glassy Sn25.9Zn9.3Mg1.9O63; r2SCAN+rVV10 (remark: a learned potential made the glass); mass density ρm 6.358 g/cm3; modulus of elasticity in tension 126 GPa; mean number of nearest neighbours around a cation 5.52; avg. bond length 2.054 Å; formation energy E_f -1.76 eV/atom
glassy Si18.9K9.8P6.8Mg2.3O62.1; r2SCAN (remark: a learned potential made the glass); static dielectric constant 5.51
glassy SiBC18 (mass density 3.424 g cm⁻³); r2SCAN (remark: a learned potential made the glass); static dielectric constant 10.8
glassy Si18.2B16.4Al1.8O63.6; r2SCAN+rVV10 (remark: a learned potential made the glass); mass density ρm 2.112 g/cm3; modulus of elasticity in tension 49.1 GPa; mean number of nearest neighbours around a cation 3.56; avg. bond length 1.530 Å; formation energy E_f -2.79 eV/atom
glassy Al17.9Si10Y10B2O51.2N9; r2SCAN (remark: a learned potential made the glass); static dielectric constant 10.1
glassy silicon-carbon-oxygen-hydrogen (15 at.% Si, 25 at.% C, 10 at.% O and 50 at.% H, mass density 1.944 g cm⁻³); r2SCAN with HSE06's shift (remark: a learned potential made the glass; this method failed a lab check: refractive index); refractive index at 633 nm 1.825
glassy antimony-tellurium (51 at.% Sb and 49 at.% Te); r2SCAN with HSE06's shift (remark: a learned potential made the glass); refractive index at 1550 nm 5.429
glassy Si17.9B11.3P5.2O65.6; r2SCAN+rVV10 (remark: a learned potential made the glass); mass density ρm 2.184 g/cm3; modulus of elasticity in tension 50.3 GPa; mean number of nearest neighbours around a cation 3.72; avg. bond length 1.539 Å; formation energy E_f -2.71 eV/atom
glassy indium-germanium-arsenic-selenium (20 at.% In, 25 at.% Ge, 6 at.% As and 49 at.% Se); r2SCAN+rVV10 (remark: a learned potential made the glass); mass density ρm 5.204 g/cm3; modulus of elasticity in tension 33.0 GPa; CN_avg 3.30; avg. bond length 2.598 Å; formation energy E_f -0.297 eV/atom
glassy Al18.3Si6.6Y6.6Ta5.1O63.4; a learned potential; ρ_mass 4.156 g/cm3; total atom concentration 78.04 atoms/nm³; mean cation co-ordination number 4.931
amorphous Si66Al34 oxynitride with 40% N; r2SCAN (remark: a learned potential made the glass); static dielectric constant 7.16
amorphous Ge32Se68; r2SCAN+rVV10 (remark: a learned potential made the glass); mass density ρm 4.142 g/cm3; modulus of elasticity in tension 15.6 GPa; CN_avg 2.64; avg. bond length 2.380 Å; formation energy E_f -0.193 eV/atom
glassy La17.7Ta8.5Hf7.4Pb1.8O64.5; r2SCAN+rVV10 (remark: a learned potential made the glass); mass density ρm 7.470 g/cm3; modulus of elasticity in tension 91.5 GPa; mean number of nearest neighbours around a cation 6.51; avg. bond length 2.306 Å; formation energy E_f -3.51 eV/atom
glassy germanium-tellurium-sulfur (33 at.% Ge, 17 at.% Te and 50 at.% S); r2SCAN+rVV10 (remark: a learned potential made the glass); mass density ρm 3.444 g/cm3; modulus of elasticity in tension 19.1 GPa; CN_avg 2.66; avg. bond length 2.337 Å; formation energy E_f -0.202 eV/atom
melt-quenched amorphous tungsten-cobalt-titanium-boron (50 at.% W, 7 at.% Co, 5 at.% Ti and 38 at.% B); r2SCAN (remark: a learned potential made the glass); mass density ρm 14.33 g/cm3; CN_avg 11.3; avg. bond length 2.558 Å; formation energy E_f -0.0312 eV/atom
glassy germanium-tellurium-selenium (27 at.% Ge, 38 at.% Te and 35 at.% Se); r2SCAN+rVV10 (remark: a learned potential made the glass); mass density ρm 4.876 g/cm3; modulus of elasticity in tension 18.6 GPa; CN_avg 2.56; avg. bond length 2.526 Å; formation energy E_f -0.0644 eV/atom
amorphous Ge36Se34Te30; r2SCAN+rVV10 (remark: a learned potential made the glass); mass density ρm 4.856 g/cm3; modulus of elasticity in tension 19.6 GPa; CN_avg 2.72; avg. bond length 2.513 Å; formation energy E_f -0.0718 eV/atom
glassy Zn-Al-Si-Sn-O (cation ratio Zn:Al:Si:Sn = 51:20:19:10); r2SCAN with HSE06's shift (remark: a learned potential made the glass); refractive index at 633 nm 1.781
melt-quenched amorphous iron-cobalt-phosphorus (71 at.% Fe, 15 at.% Co and 14 at.% P); r2SCAN (remark: a learned potential made the glass); mass density ρm 7.424 g/cm3; CN_avg 12.4; avg. bond length 2.565 Å; formation energy E_f -0.0545 eV/atom
amorphous Si89Y6Al5 oxynitride with 30% N; r2SCAN+rVV10 (remark: a learned potential made the glass); mass density ρm 2.736 g/cm3; modulus of elasticity in tension 112 GPa; mean number of nearest neighbours around a cation 4.10; avg. bond length 1.732 Å; formation energy E_f -2.35 eV/atom
glassy arsenic-antimony-sulfur (27 at.% As, 18 at.% Sb and 55 at.% S); a learned potential; ρ_mass 3.560 g/cm3; total atom concentration 35.86 atoms/nm³; ⟨CN⟩ 2.47
glassy Ti25.8Nb6.5O67.7; r2SCAN with HSE06's shift (remark: a learned potential made the glass); calculated optical band gap Eg from the Tauc plot 3.96 eV; refractive index at 633 nm 2.405
amorphous N36H30B18Si16 at 2.708 g/cm³; r2SCAN with HSE06's shift (remark: a learned potential made the glass; this method failed a lab check: refractive index); refractive index at 633 nm 2.169
amorphous Hf60Y34Nb6 oxide; r2SCAN (remark: a learned potential made the glass); static dielectric constant 20.9
amorphous H35C27B20N18 at 2.820 g/cm³; r2SCAN with HSE06's shift (remark: a learned potential made the glass; this method failed a lab check: refractive index); refractive index at 633 nm 2.379
amorphous Ti60Nb23La17 oxide; r2SCAN with HSE06's shift (remark: a learned potential made the glass); calculated optical band gap Eg from the Tauc plot 4.16 eV; refractive index at 633 nm 2.291
amorphous Fe50Co40B10; r2SCAN (remark: a learned potential made the glass); mass density ρm 7.961 g/cm3; CN_avg 12.6; avg. bond length 2.504 Å; formation energy E_f 0.0471 eV/atom
amorphous La50Hf40Bi10 oxide; r2SCAN with HSE06's shift (remark: a learned potential made the glass); calculated optical band gap Eg from the Tauc plot 4.28 eV; refractive index at 633 nm 2.115
glassy AsSe4; r2SCAN with HSE06's shift (remark: a learned potential made the glass); refractive index at 1550 nm 2.728
glassy Ti22.2Bi11.3Zr1.8O64.8; r2SCAN with HSE06's shift (remark: a learned potential made the glass); calculated optical band gap Eg from the Tauc plot 3.72 eV; refractive index at 633 nm 2.439
glassy Si19.5B12.8Zr3.2O64.5; r2SCAN (remark: a learned potential made the glass); static dielectric constant 4.31
glassy Si25Ti8.3O66.7; r2SCAN+rVV10 (remark: a learned potential made the glass); mass density ρm 2.436 g/cm3; modulus of elasticity in tension 63.3 GPa; mean number of nearest neighbours around a cation 4.12; avg. bond length 1.676 Å; formation energy E_f -3.03 eV/atom